DFT results

Compound, Symmetry, Method, Result
La3Ni4Y, Cm, r2SCAN, mean distance from La to its 7 nearest neighbours 2.977 Å; mean distance from Y to its 7 nearest neighbours 2.951 Å
LaYO3 (lanthanum yttrium oxide), C2/m, r2SCAN, mean distance from La to its 7 nearest neighbours 2.489 Å; mean distance from Y to its 7 nearest neighbours 2.434 Å
La3Rh4Y, Cm, r2SCAN, mean distance from La to its 7 nearest neighbours 3.034 Å; mean distance from Y to its 7 nearest neighbours 3.006 Å
LaLuY2O6, Pm, r2SCAN, mean distance from La to its 7 nearest neighbours 2.498 Å; mean distance from Lu to its 7 nearest neighbours 2.340 Å